Calculated properties

| Crystal | Space group | Case | Theory | Remark | Result |
|---|---|---|---|---|---|
| ferroelectric orthorhombic hafnium oxide | - | Si dopant on a Hf site (Si_Hf), total spin moment of 0 μB in the 0 charge state and 1 μB in the -1 charge state, with a metastable structure in the 0 charge state | DD-r2SCAN | the carrier changes its orbital on the way; from an extrapolated curve; such barriers missed their lab check, and real ones can be far lower | classical electron trapping barrier from configuration-coordinate potential energy curves, defect charge 0 before capture 0.05 eV; activation barrier for capture of an electron at charge 0, Marcus model 0.03 eV |
| α-alumina | - | Re dopant on an Al site (Re_Al), M_tot = 1 μ_B at q = -3, M_tot = 0 μ_B at q = -4 | HSE06 | one charge is never the lowest (negative U); an unsure charge correction; such barriers missed their lab check, and real ones can be far lower | classical electron trapping barrier from configuration-coordinate potential energy curves, defect charge -3 before capture 0.00 eV; activation barrier for capture of an electron at charge -3, Marcus model 0.00 eV |
| ordered Hf₀.₅Zr₀.₅O₂ | Pc | oxygen divacancy (Vac_O–Vac_O), on the O site with 2 Hf + 1 Zr neighbours at a mean 2.11 Å and the O site with 2 Hf + 2 Zr neighbours at a mean 2.19 Å, net spin 0 μB at charge -2 and 1 μB at charge -3 | HISS | one charge is never the lowest (negative U); the carrier changes its orbital on the way; such barriers missed their lab check, and real ones can be far lower | classical electron trapping barrier from configuration-coordinate potential energy curves, defect charge -2 before capture 0.05 eV; activation barrier for capture of an electron at charge -2, Marcus model 0.05 eV |
| diamond cubic silicon | Fd3̄m | substitutional Tc atom (Tc_Si), M_tot = 1 μ_B at q = 0, M_tot = 0 μ_B at q = -1 | DD-r2SCAN | from an extrapolated curve; such barriers missed their lab check, and real ones can be far lower | ΔE_b for hole capture, q = -1 (classical, from potential energy curves along the configuration coordinate) 0.65 eV |